When ZrTi2Cd2Sn2 (Fmmm) is calculated with DFT-PBEsol, the density of states within about 0.2 eV of the Fermi energy is 0.796 states/eV per atom.